Within PET-OMat-S (machine-learned potential), Pd₅Sn (R32) is found to have an elastic constant C44 of 29.78 GPa, a Poisson's ratio (Hill average) of 0.384, a longitudinal speed of sound in a polycrystal of 4.195 km/s, a transverse speed of sound in a polycrystal of 1.819 km/s and an elastic Debye temperature of 242.4 K.
Sc₃Zr (Pm3̄m) was studied in HSE06, where its density of states within about 0.2 eV of the Fermi level equals 1.253 states/eV per atom.